First-principles data

Task: estimate the r²SCAN result for W diffusion in bulk Ru (remark: this method missed its lab check).
Answer: Q = E_f + Em (E_f = 0 if no defect must form) 5.27 eV